Computed values

Compound & Space group & Case & Functional & Remark & Result \\
\hline
low-density amorphous InGaZnO$_{4}$ (5.24 g/cm³) & - & In atom (bonded to 5 O; 2.74 Å from the defect) at interstitial H (charge -1; as a hydroxyl; nearest metals Ga at 2.5 Å, Ga at 2.7 Å, In at 2.7 Å, Ga at 3.3 Å and Zn at 3.3 Å) & LAK on r²SCAN geometries & such values missed their lab check, which had only other elements; a learned potential made the glass; metals trap two of the electrons, and in HSE06 such forms are almost never as stable as charge +1; includes a lasting rearrangement of the glass & ¹¹⁵In quadrupolar coupling constant C_Q 182 MHz \\
alpha-quartz SiO$_{2}$ & - & (B$_{Si}$ + As$_{Si}$) complex, charge -1, spin 1/2, about C1 symmetry, nucleus: O with 1 Si at 1.61 Å and 1 As at 1.75 Å, 1.75 Å from the atom with the most spin & r²SCAN on HSE06 geometries & this charge is never the stable one; in a test radical the isotropic part was over 25% off the all-electron value & isotropic ¹⁷O HFCC -27.3 MHz; b(¹⁷O) in A∥ = a + 2b -7.30 MHz \\
hydroxyl-covered monoclinic HfO$_{2}$(-111) with OH densities of 2.3 nm⁻² (terminal) and 2.3 nm⁻² (bridging) & - & surface O atom (bonded to Hf, and to Hf of the adsorbate; accepting an H bond from O; 0.1 Å above the adsorbate-free surface's top heavy atom) beside the adsorbed product of the step O-Hf(MeCp)2(OMe)* + H2O → O-Hf(MeCp)2(OH)* + MeOH (earlier: Hf(MeCp)2Me(OMe) binds at O-H and loses Me as CH4), adsorbate coverage of 0.76 per nm² & HSE06 ΔSCF on r²SCAN+rVV10 geometries & its lab check passed, but had no case like this; the product may have lower forms & O 1s core-level binding energy (CLBE, from the surface's pre-adsorption vacuum level, aligned to one measured peak) 534.63 eV; O 1s binding energy shift relative to the substrate peak -0.56 eV \\
Ru & P6$_{3}$/mmc & copper solute on a ruthenium site at an edge ⟨a⟩ dislocation on the basal plane, Burgers vector b = 1/3⟨11-20⟩, dislocation line ∥ ⟨1-100⟩, glide plane (0001), defect spacing along the line 9.3 Å & DFT (PBEsol) & - & distance between Cu and its closest neighboring atom at the core 2.48 angstrom; Löwdin charge on Cu at the dislocation core 0.58 e; distance from the dislocation core center to the most stable site 2.3 angstrom; ΔV/V (Voronoi) of its most favorable site in the clean core -2.1 % \\